First-principles data

Crystal  Case  Method  Remark  ¹⁷O QCC (C_Q) [MHz]
amorphous InGaZnO4  O atom (bonded to 2 In and 1 Zn; 2.78 Å from the defect) at interstitial H (charge -1; as H on metal; nearest metals Ga at 1.6 Å, Zn at 1.7 Å, In at 2.9 Å, Zn at 3.0 Å and Zn at 3.5 Å)  HSE06 on r2SCAN geometries  such values missed their lab check; a learned potential made the glass; usually not the lowest form at this charge; includes a lasting rearrangement of the glass  5.73